r²SCAN on r²SCAN+rVV10 geometries run on a free-standing (-111) film of 6 cation layers cut from monoclinic (P21/c) HfO2, 2×1 cell, bare, doped with 1 Si for Hf per 87 Å² cell, dopants in the second cation layer (remark: not checked against measurements) finished: dissolution energy of SiO2 (α-cristobalite) with formation of monoclinic HfO₂ = 2.282 eV per Si, ΔE_vac(doped) − ΔE_vac(undoped) with ΔE_vac taken as dopant-side face minus far face = -0.05 eV